DFT results

- Hf₇O₃₂Sr₁₆Te [P1]: PBE0 net spin moment 0.0 Bohr magnetons per atom
- MgGa3 [I-42d]: r2SCAN+rVV10 calculated bandgap 0.0 eV
- Al4Si3O12 [I-42d]: hybrid DFT (HSE06) calculated minimum direct energy gap 7.71 eV
- ZrCo4Sn [F-43m], double counting: fixed, kelvin: 600: r2SCAN+DMFT at 600 K with a fixed double counting, paramagnetic band gap of the paramagnetic state from DMFT 0.0 eV, m*/m_DFT from DMFT 1.50, DMFT electronic specific heat coefficient per formula unit 20.0 mJ/(mol K²), largest PM-state long-lived site magnetic moment along one axis calculated with DMFT 0.30 μB, largest DMFT instantaneous local moment m_inst along the spin quantisation axis 1.45 μB
- GaNdO₄Sr [P4/nmm]: hybrid DFT (HSE06) (remark: 4f levels left out) calculated bandgap 3.1 eV
- Au₂₂Be₁₅Ir₁₀ [P2/m]: DFT (r2SCAN) cell volume per atom 14 A^3/atom
- LiO₃Re [P2/c]: DFT (r2SCAN) net spin moment 0.0 Bohr magnetons per atom
- Nb₃O₄Ti [Pm3̄n]: DFT (r2SCAN) calculated bandgap 0.0 eV
- AsBO₄ [C222₁]: hybrid DFT (HSE06) calculated bandgap 6.4 eV
- LaMgO₆SrTa(113̄) surface [Pc]: DFT (r2SCAN) surface energy 1.4 J m-2
- Ta3O7Br [Cmcm]: DFT (r2SCAN) cell volume per atom 15 A^3/atom
- GaAlS3 [P3c1]: r2SCAN+rVV10 ΔH_f -1.0 eV per atom
- Hg₂TaTi₄W₃ [P4mm]: a learned potential, on a structure that the potential relaxed and DFT didn't volume after relaxation with a machine-learning interatomic potential instead of DFT 16.98 A^3/atom, ΔE_f with both energy and relaxation from an ML potential instead of DFT -0.024 eV per atom, ΔE_MLIP vs. competing phases (MLIP-relaxed, not DFT-relaxed) 128 meV atom⁻¹
- Al₁₅Lu₁₇O₄₈ [P1̄]: HSEsol calculated bandgap 7.3 eV
- RbGdIn8Ga2Te12 [C2]: r2SCAN+rVV10 ΔH_f -0.5 eV per atom
- LaMg₈(101) surface [I4/mmm]: DFT (r2SCAN) workfunction 3.6 eV
- Al₂Ni₂PtSi [P3̄m1]: DFT (r2SCAN) shear elastic modulus 36 GPa, Young's modulus E 101 GPa
- Co₃Ir₅ [Amm2]: DFT (r2SCAN) cell volume per atom 13 A^3/atom
- CNi₃Zn [Pm3̄m]: r2SCAN+rVV10 net spin moment 0.0 Bohr magnetons per atom
- AlO₆Y₃ [Cmc2₁]: r2SCAN+rVV10 ΔH_f -3.8 eV per atom
- WO3 [Fd-3m]: DD-r2SCANH with spin-orbit coupling calculated bandgap 4.3 eV [lab value: WO3 (P21/c): band gap 2.62 eV]
- Pd₂₇Rh₃Y₁₀ [I4/m]: DFT-PBEsol ΔH_f -0.8 eV per atom
- Bi₆C₁₄CsNa [P6]: r2SCAN+rVV10 net spin moment 0.0 Bohr magnetons per atom
- La7PmBi7IO32 [P1]: DFT (r2SCAN) (remark: 4f moments left out) net spin moment 0.0 Bohr magnetons per atom